Simulation summary

| Compound | Case | Theory | Remark | ¹⁷O HFC principal value A_ii (lowest in magnitude) [MHz] | ¹⁷O principal hyperfine coupling constant (middle by magnitude) [MHz] | Largest-magnitude principal value of the ¹⁷O hyperfine tensor [MHz] | Core spin-polarisation contribution to A_iso(¹⁷O) [MHz] |
|---|---|---|---|---|---|---|---|
| low quartz (SiO2) | P_Si, charge 0, spin 1/2, about C2 symmetry, nucleus: O with 1 P at 1.59 Å and 1 Si at 1.63 Å, 1.59 Å from the atom with the most spin, mean of 2 alike | HSE06 | this charge is never the stable one | -15.8 | -16.2 | -29.1 | 2.81 |
| m-HfO2 | Mn_Hf, charge -1, spin 2, about C1 symmetry, nucleus: O with 1 Mn at 1.88 Å and 2 Hf at 2.05 to 2.12 Å, 1.88 Å from the atom with the most spin | HSE06 | - | -0.33 | -1.19 | 6.25 | -0.42 |